Computed values

cubic Rb2PbCl6 (space group Fm-3m), n-type conduction by HSE06 with spin–orbit coupling -> Seebeck coefficient at 600 K (doping 1e+18 per cm³) -470 μV/K, Seebeck coefficient at 600 K (doping 1e+19 per cm³) -275 μV/K, Seebeck coefficient at 600 K (doping 1e+20 per cm³) -109 μV/K
orthorhombic Cd4Te3S (space group Pmm2), p-type carriers by HSE06 with spin–orbit coupling -> Seebeck coefficient at 600 K (doping 1e+18 per cm³) 546 μV/K, Seebeck coefficient at 600 K (doping 1e+19 per cm³) 351 μV/K, Seebeck coefficient at 600 K (doping 1e+20 per cm³) 176 μV/K, Seebeck coefficient at 600 K (doping 1e+21 per cm³) 51 μV/K
monoclinic Re2SbO6 (space group C2/c), n-type conduction by HSE06 with spin–orbit coupling -> Seebeck coefficient at 600 K (doping 1e+18 per cm³) -7 μV/K, Seebeck coefficient at 600 K (doping 1e+19 per cm³) -7 μV/K, Seebeck coefficient at 600 K (doping 1e+20 per cm³) -6 μV/K, Seebeck coefficient at 600 K (doping 1e+21 per cm³) -2 μV/K
Ti(IO3)4 (space group P-1), holes by r²SCAN with spin–orbit coupling -> Seebeck coefficient at 600 K (doping 1e+18 per cm³) 747 μV/K, Seebeck coefficient at 600 K (doping 1e+19 per cm³) 549 μV/K, Seebeck coefficient at 600 K (doping 1e+20 per cm³) 351 μV/K, Seebeck coefficient at 600 K (doping 1e+21 per cm³) 158 μV/K
hexagonal ZnWN2 (space group P63/mmc), p-type carriers by HSE06 with spin–orbit coupling -> Seebeck coefficient at 600 K (doping 1e+18 per cm³) 515 μV/K, Seebeck coefficient at 600 K (doping 1e+19 per cm³) 319 μV/K, Seebeck coefficient at 600 K (doping 1e+20 per cm³) 144 μV/K
monoclinic MoO2Br2 (space group Cc), p-type carriers by HSE06 with spin–orbit coupling -> Seebeck coefficient at 600 K (doping 1e+18 per cm³) 701 μV/K, Seebeck coefficient at 600 K (doping 1e+19 per cm³) 503 μV/K, Seebeck coefficient at 600 K (doping 1e+20 per cm³) 310 μV/K, Seebeck coefficient at 600 K (doping 1e+21 per cm³) 141 μV/K
triclinic ZnV2O6 (space group P-1), p-type carriers by HSE06 with spin–orbit coupling -> Seebeck coefficient at 600 K (doping 1e+18 per cm³) 760 μV/K, Seebeck coefficient at 600 K (doping 1e+19 per cm³) 562 μV/K, Seebeck coefficient at 600 K (doping 1e+20 per cm³) 365 μV/K, Seebeck coefficient at 600 K (doping 1e+21 per cm³) 176 μV/K
InSbSe4 (space group P2/m), electrons by HSE06 with spin–orbit coupling -> Seebeck coefficient at 600 K (doping 1e+18 per cm³) -31 μV/K, Seebeck coefficient at 600 K (doping 1e+19 per cm³) -75 μV/K, Seebeck coefficient at 600 K (doping 1e+20 per cm³) -130 μV/K